When the reaction Hf(NMe2)4 → Hf(NMe2)3* + NMe2* (Hf(NMe2)4 = tetrakis(dimethylamido)hafnium) on OH-terminated amorphous HfO2 (6.7 OH nm⁻²) (1.19 nm² cell, gas at 10 Pa) is calculated with transition-state theory on ωB97M-V//r2SCAN+rVV10 (remark: r2SCAN+rVV10 missed its lab check on sticking probabilities; crowded by its periodic images; includes a rearrangement of the surface; one patch of a glass that a learned potential made; the product can fall back, so it assumes a further step that takes 1 s; with estimated vibrations), the lg(r_net / s⁻¹) per site, competing pathways excluded, T = 150 °C is -11.0, the lg(r_net / s⁻¹) per site, competing pathways excluded, T = 250 °C is -9.1, the lg(r_net / s⁻¹) per site, competing pathways excluded, T = 350 °C is -10.3 and the lg(r_net / s⁻¹) per site, competing pathways excluded, T = 450 °C is -11.7. When adsorbed CH2CHCH2O on Ru(0001) is calculated with rev-vdW-DF2, the net Bader charge of the adsorbate is -0.78 e, the adsorption-induced work function shift Δφ for a surface area of 1.02 nm² per adsorbate is -0.72 eV and the highest harmonic vibrational frequency of the adsorbate is 3023 cm⁻¹.